{"compound": "Ag₈Ge", "system": "(100)-oriented slab, thickness ≈ 9 Å, Au substituted for the outermost Ag", "method": "HSE06", "electron work function [eV]": 4.8}
{"compound": "In₅SrY₄", "space_group": "P4/mmm, #123", "system": "(110) face, film thickness 10.6 Å", "method": "PBEsol", "electron work function [eV]": 3.4}
{"compound": "Sr2NiCuP2", "space_group": "P-6m2", "system": "(11-20) surface, 4.0 Å film", "method": "r2SCAN", "electron work function [eV]": 2.8}
{"compound": "Ta3WMo", "space_group": "C2/m", "system": "(010) surface, 4.5 Å film", "method": "vdW-DF2", "electron work function [eV]": 4.8}